First-principles data

clean monoclinic HfO2(-111) surface, one impact of a neutral 25 eV Br atom, target at 0 K, bombarded at normal incidence, line of incidence 0.80 Å from O (1.2 Å below the surface) and 1.59 Å from Hf (1.2 Å below), depth zero at the highest host atom, negative on the vacuum side | r2SCAN molecular dynamics (remark: one trajectory, not a mean) | distance between the projectile and the closest atom at time 46.7 fs 1.80 Å | distance between the projectile and the closest atom at time 58.6 fs 2.19 Å | distance between the projectile and the closest atom at time 123.7 fs 2.18 Å | distance between the projectile and the closest atom at time 192.7 fs 2.36 Å | distance between the projectile and the closest atom at time 279.2 fs 3.07 Å | distance between the projectile and the closest atom at time 362.5 fs 3.00 Å
Si(100)-(2×1) dimer rows capped with one Cl per dimer atom, 6.8 Cl per nm² swapped for F, one impact of a neutral 25 eV Ar atom, normal incidence, impact parameter 1.31 Å to Si (2.5 Å below the top) and 0.63 Å to another Si (3.8 Å below the top), slab at 0 K, depths below the host's highest atom, negative above it | r2SCAN molecular dynamics (remark: one trajectory, not a mean) | distance between the projectile and the closest atom at time 1.2 fs 3.23 Å | distance between the projectile and the closest atom at time 7.1 fs 2.77 Å | distance between the projectile and the closest atom at time 13 fs 2.40 Å | distance between the projectile and the closest atom at time 19 fs 2.19 Å | distance between the projectile and the closest atom at time 25 fs 2.23 Å | distance between the projectile and the closest atom at time 31.2 fs 2.50 Å
β-Si3N4(0001) with 6.0 NH2/nm² and 6.0 NH/nm², then 2.7 HCl/nm² added, one impact of a neutral 25 eV Ar atom, incident along the normal, on a line that passes 1.67 Å from Cl 1.9 Å above the top and 1.51 Å from H 0.5 Å above the top, slab at 0 K, depths below the host's highest atom, negative above it | r2SCAN molecular dynamics (remark: one trajectory, not a mean) | distance between the projectile and the closest atom at time 38.5 fs 2.23 Å | distance between the projectile and the closest atom at time 45.2 fs 1.96 Å | distance between the projectile and the closest atom at time 57.8 fs 1.82 Å | distance between the projectile and the closest atom at time 60.4 fs 1.96 Å | distance between the projectile and the closest atom at time 125.4 fs 1.80 Å | distance between the projectile and the closest atom at time 165.8 fs 2.54 Å
O/Mo(110) (2×1), θ = 0.5 ML, threefold-hollow adsorption, one impact of a neutral 15 eV Ar atom, incident along the normal, on a line that passes 0.97 Å from Mo 0.1 Å below the top and 1.70 Å from Mo at the top, slab at 0 K, depths below the host's highest atom, negative above it | r2SCAN molecular dynamics (remark: one trajectory, not a mean) | distance between the projectile and the closest atom at time 1.3 fs 3.77 Å | distance between the projectile and the closest atom at time 8.9 fs 3.30 Å | distance between the projectile and the closest atom at time 16.6 fs 2.90 Å | distance between the projectile and the closest atom at time 24.4 fs 2.35 Å | distance between the projectile and the closest atom at time 33 fs 1.84 Å | distance between the projectile and the closest atom at time 37.4 fs 1.77 Å
bare Ge(100), with buckled dimers (p(2×2)), one impact of a neutral 25 eV Ar atom, incident along the normal, on a line that passes 1.00 Å from Ge 1.6 Å below the top and 1.57 Å from Ge 3.0 Å below the top, slab at 0 K, depths below the host's highest atom, negative above it | r2SCAN molecular dynamics (remark: one trajectory, not a mean) | distance between the projectile and the closest atom at time 41.8 fs 2.12 Å | distance between the projectile and the closest atom at time 82.2 fs 1.79 Å | distance between the projectile and the closest atom at time 165.6 fs 2.95 Å | distance between the projectile and the closest atom at time 228.6 fs 2.98 Å | distance between the projectile and the closest atom at time 300.6 fs 4.22 Å